First-principles data

Ta(HCl)N adsorbate on an ε-TaN(10-11) slab with N termination
functional: rev-vdW-DF2
remark: some starts fell apart, so it may be short-lived
nearest surface N distance from adsorbate Ta: 2.16 Å
nearest-neighbor distance from adsorbate Ta to surface Ta: 2.67 Å
nearest surface Ta distance from adsorbate N: 2.07 Å
intramolecular Ta–Cl bond length of the adsorbed species: 2.70 Å
intramolecular Cl–H bond length of the adsorbed species: 1.30 Å
intramolecular Ta–N bond length of the adsorbed species: 1.89 Å